SrCa2As2 in P-3m1; DFT-LDA; computed E_gap: 1.39 eV
LaAsO4 in I41/amd, #141; HSE06 hybrid DFT; computed E_gap: 6.10 eV